Calculated properties

beryllium thorium nitride (BeThN2) (space group Pnma, orthorhombic) | r2SCANh | cell volume per atom 13 A^3/atom
lithium magnesium iron arsenide (LiMgFe4As4) (space group P4mm, tetragonal) | r2SCAN | cell volume per atom 18 A^3/atom
calcium lanthanum aluminum oxide (CaLaAlO4) (space group Pnma, orthorhombic) | HSE06 | cell volume per atom 15 A^3/atom
beta-InSe | rev-vdW-DF2 | cell volume per atom 30 A^3/atom
ruthenium molybdenum sulfide (RuMo8S15) (space group Cm, monoclinic) | r2SCAN+rVV10 | cell volume per atom 18 A^3/atom
Fe2TaAl (space group P4/mmm) | r2SCAN | cell volume per atom 13 A^3/atom
CsDySSe (space group P63mc, hexagonal) | r2SCAN+rVV10 | cell volume per atom 30 A^3/atom
HPZr (space group P4/nmm, tetragonal) | r2SCAN | cell volume per atom 13 A^3/atom